[r²SCAN+rVV10//rev-vdW-DF2] CH2CH(ads) → CH2(ads) + CH(ads) on HfSi(210) (Si termination, cell axes b < c < a) (remark: not checked against measurements): reaction energy with each species adsorbed separately = -0.07 eV